Simulation summary

hydroxylated m-HfO2(-111) (2.3 terminal OH/nm², 2.3 bridging OH/nm²), reaction MoO2Cl2 → MoO2Cl* + Cl* at a full inhibitor layer of (dimethylamino)trimethylsilane (bound by SiMe3(NMe2) + H* → SiC3H9* + C2H7N; 3.1 per nm²), supercell area of 1.31 nm²; r2SCAN+rVV10 (remark: not checked against measurements; the top may be a constrained point on the way into the layer; the top of the way in, as none of the reaction's own was located); transition-state level, with the zero of energy at the separated reactants: 0.23 eV